HfSi on Si(001), with segregated Mo was studied in r2SCAN with HSE06 band edges (remark: this method failed its lab check), where its electron barrier height equals 0.45 eV and its hole barrier height equals 0.67 eV.